According to DD-PBE0 on HSE06 geometries, a Se_As-Vac_Ga pair in ZB gallium monoarsenide (charge -1, spin 1/2, about Cs symmetry, nucleus: As with 4 Ga at 2.45 to 2.47 Å, 4.15 Å from the atom with the most spin, mean of 2 alike) (remark: probably depends on the cell's size; rough, as it's sensitive to the k-mesh) has a CQ(⁷⁵As) of -5.56 MHz.